PET-OMAD-S (machine-learned potential) predicts that SrLaAgSTe2 (space group Cmcm) has a ΔHf of -1.4 eV/atom.
hybrid DFT (HSE06) gives tetragonal K2Na2PoSe (space group P4/nmm, no. 129) a ΔHf of -1.1 eV/atom.